When rhombohedral LiSr₂NiO₆ (space group R-3m) is calculated with r²SCAN+U (remark: the magnetic order is undecided), the highest magnetic moment on any atom is 0.49 μB, the saturation magnetic polarisation Js is 0.31 T, the magnitude of the spin polarisation of the Fermi-level density of states is 100 % and the E(lowest non-FM order) − E(FM) is 6 meV per magnetic atom. When Ba2VMoO6 (space group Fm-3m) is calculated with r²SCAN, the highest magnetic moment on any atom is 1.58 μB, the saturation magnetic polarisation Js is 0.00 T, the magnitude of the spin polarisation of the Fermi-level density of states is 0.0 % and the E(lowest non-FM order) − E(FM) is -156.5 meV per magnetic atom. We ran PBE+U on tetragonal Ni₂MnF₆ (space group P4₂/mnm) and found that its highest magnetic moment on any atom is 4.27 μB, its saturation magnetic polarisation Js is 0.00 T and its E(lowest non-FM order) − E(FM) is -19 meV per magnetic atom. We ran r²SCAN+U on A-site-ordered perovskite HoCu₃Fe₄O₁₂ (space group Im-3) (remark: 4f moments left out) and found that its highest magnetic moment on any atom is 3.90 μB, its saturation magnetic polarisation Js is 0.00 T and its E(lowest non-FM order) − E(FM) is -201 meV per magnetic atom. When Cs3IrO2 (space group P42/mnm) is calculated with r²SCAN (remark: the magnetic order is undecided), the highest magnetic moment on any atom is 0.85 μB, the saturation magnetic polarisation Js is 0.13 T and the E(lowest non-FM order) − E(FM) is 0.0 meV per magnetic atom. We ran r²SCAN on orthorhombic cobalt monoarsenide (CoAs) (space group Pnma) and found that its highest magnetic moment on any atom is 0.38 μB, its saturation magnetic polarisation Js is 0.15 T, its magnitude of the spin polarisation of the Fermi-level density of states is 48 % and its E(lowest non-FM order) − E(FM) is 11 meV per magnetic atom. We ran r²SCAN+U on rhombohedral Li₂CoCrO₄ (space group R-3m) and found that its highest magnetic moment on any atom is 2.38 μB, its saturation magnetic polarisation Js is 0.00 T and its E(lowest non-FM order) − E(FM) is -86 meV per magnetic atom. We ran r²SCAN on monoclinic Eu₂TiO₅ (space group P2₁/m) and found that its highest magnetic moment on any atom is 5.99 μB, its saturation magnetic polarisation Js is 1.25 T and its E(lowest non-FM order) − E(FM) is 2 meV per magnetic atom.